Simulation summary

Q: What does MACE-MPA-0 (machine-learned potential) give for Fe substituting for Ni (site 3 of 3) in PdNi3Si4 [Pm] (1 in 12)?
A: The substitution energy is 0.26 eV.

Task: estimate the r2SCAN result for a Pb atom occupying a Bi lattice site (Pb_Bi) in anti-ThCr2Si2-type La2BiO2 (on 1 of 5 sublattice sites).
Answer: substitution energy 0.70 eV

Task: estimate the PBEsol result for an O atom occupying a N lattice site (O_N) (site 2 of 5) in trigonal Ga6N5P [P3m1] (on 1 of 15 sublattice sites).
Answer: substitution energy -0.72 eV

Task: estimate the PBE result for an As atom occupying a S lattice site (As_S) in rocksalt barium sulfide [Fm-3m] (on 1 of 16 sublattice sites) (remark: doubtful: it includes the strain energy of another functional's geometry).
Answer: substitution energy 3.16 eV

Task: estimate the PET-OMat-S (machine-learned potential) result for Pb substituting for Ge in IrPdGe [P4/nmm] (1 in 8).
Answer: substitution energy 1.62 eV

Task: estimate the SCAN result for a C atom occupying a N lattice site (C_N) in trigonal TaNbN [P3m1] (on 1 of 9 sublattice sites) (remark: doubtful: it includes the strain energy of another functional's geometry).
Answer: substitution energy 0.60 eV

Q: What does PET-MAD-S 1.6 (machine-learned potential) give for a vanadium atom occupying a W lattice site in trigonal WMoS2Te2 [P3m1] (on 1 of 4 sublattice sites) (remark: doubtful: it includes the strain energy of another functional's geometry)?
A: The substitution energy is -0.84 eV.

Task: estimate the r2SCAN result for a Sb atom occupying a Ge lattice site (Sb_Ge) (site 6 of 11) in triclinic Ge11Si3 [P1] (on 1 of 22 sublattice sites) (remark: doubtful).
Answer: substitution energy 1.04 eV

Q: What does MACE-MPA-0 (machine-learned potential) give for a Si atom occupying a Ga lattice site (Si_Ga) in trigonal LiPdGaCl6 [P-31c] (on 1 of 4 sublattice sites)?
A: The substitution energy is 0.12 eV.

Task: estimate the optB88-vdW result for a S atom occupying a C lattice site (S_C) in trigonal Hf2TiCN2 [P3m1] (on 1 of 4 sublattice sites) (remark: doubtful: it includes the strain energy of another functional's geometry).
Answer: substitution energy 0.36 eV

Task: estimate the r2SCAN result for B incorporated on the Zn sublattice in ZnSb2O4 [#135] (sublattice concentration 1/4).
Answer: substitution energy 0.65 eV

Q: What does r2SCAN give for a Bi atom occupying a Sn lattice site (Bi_Sn) in rhombohedral Cs4Au7Sn2 [R-3m] (on 1 of 4 sublattice sites)?
A: The substitution energy is 0.36 eV.